Task: estimate the r2SCAN+rVV10 result for ZnBe₂O₃ (Imm2).
Answer: net magnetization 0.00 Bohr magnetons per atom

Task: estimate the r2SCAN+rVV10 result for KNaBa5Sc4Sn4 (I4mm) (remark: the magnetic order is undecided).
Answer: net magnetization 0.22 Bohr magnetons per atom

Q: What does r2SCAN give for TlNbV2O8 (P21/m)?
A: The net magnetization is 0.00 Bohr magnetons per atom.

Task: estimate the r2SCAN result for Pb₂Gd₂O₇ pyrochlore.
Answer: net magnetization 0.00 Bohr magnetons per atom

Q: What does r2SCAN give for Mo₆Se₇ (R3)?
A: The net magnetization is 0.00 Bohr magnetons per atom.

Task: estimate the HSE06 result for Lu₂ScAlO₆ (P2₁/c).
Answer: net magnetization 0.00 Bohr magnetons per atom

Task: estimate the r2SCAN result for ordered Na₁.₈₇₅Li₀.₁₂₅RhF₆ (P3) (remark: the magnetic order is undecided).
Answer: net magnetization 0.00 Bohr magnetons per atom

Q: What does PBEsol give for Ni₄Zn₃Ga (I4/mmm)?
A: The net magnetization is 0.00 Bohr magnetons per atom.

Q: What does vdW-DF-cx give for dibarium nitride (R-3m)?
A: The net magnetization is 0.00 Bohr magnetons per atom.

Q: What does r2SCAN+rVV10 give for molybdenum oxytetrafluoride (I4)?
A: The net magnetization is 0.00 Bohr magnetons per atom.

Task: estimate the r2SCAN result for Ba₃ZnO (I4/mcm).
Answer: net magnetization 0.00 Bohr magnetons per atom

Q: What does r2SCANh give for karrooite (magnesium dititanate) (Cmcm)?
A: The net magnetization is 0.00 Bohr magnetons per atom.

Q: What does r2SCAN give for V₃₂N₃ (P2/m)?
A: The net magnetization is 0.00 Bohr magnetons per atom.

Q: What does r2SCAN give for NaBaZrSbO₆ (P4/nmm)?
A: The net magnetization is 0.00 Bohr magnetons per atom.

Task: estimate the r2SCAN result for CsAg2VSe2S2 (P2).
Answer: net magnetization 0.00 Bohr magnetons per atom

Task: estimate the r2SCAN result for ZnRuF₇ (Imma).
Answer: net magnetization 0.00 Bohr magnetons per atom

Task: estimate the r2SCAN result for MgHf₄Nb₆Pb₄C₈ (P2/m).
Answer: net magnetization 0.00 Bohr magnetons per atom

Task: estimate the r2SCAN+rVV10 result for GeSb₂O₆ (P312).
Answer: net magnetization 0.00 Bohr magnetons per atom

Q: What does r2SCAN give for LiCu₆O₈F (R3m)?
A: The net magnetization is 0.12 Bohr magnetons per atom.

Task: estimate the r2SCAN result for Fe5Zn (P4/mmm).
Answer: net magnetization 2.19 Bohr magnetons per atom

Q: What does r2SCAN give for MoPd₂ (C2/m)?
A: The net magnetization is 0.00 Bohr magnetons per atom.

Task: estimate the r2SCAN result for ZrMn2Fe4Sn6 (Cmmm).
Answer: net magnetization 0.00 Bohr magnetons per atom

Task: estimate the HSE06+D3 result for Mg₃OsI₈ (P6₃mc).
Answer: net magnetization 0.00 Bohr magnetons per atom

Task: estimate the r2SCAN+rVV10 result for Cu₃Ga (P6₃/mmc).
Answer: net magnetization 0.00 Bohr magnetons per atom